First-principles data

According to r²SCAN, Na2Mn(NH2)4 (space group P21/c) has a nearest neighbours (N–H) of 1.02 Å, a nearest neighbours (Mn–N) of 2.09 Å and a nearest neighbours (Na–N) of 2.44 Å.
According to r²SCAN+U+rVV10, Rb2CrBr4Cl2 (space group Cmme) has a nearest neighbours (Cr–Cl) of 2.35 Å, a nearest neighbours (Cr–Br) of 2.47 Å and a nearest neighbours (Rb–Cl) of 3.39 Å.
According to r²SCAN, Rb2K3WO6 (rubidium potassium tungsten oxide) (space group C2/m) has a nearest neighbours (W–O) of 1.93 Å, a nearest neighbours (K–O) of 2.62 Å and a nearest neighbours (Rb–O) of 2.79 Å.
According to r²SCAN+U+rVV10, BiMnBr5 (bismuth manganese bromide) (space group C2/c) has a nearest neighbours (Mn–Br) of 2.51 Å and a nearest neighbours (Bi–Br) of 2.85 Å.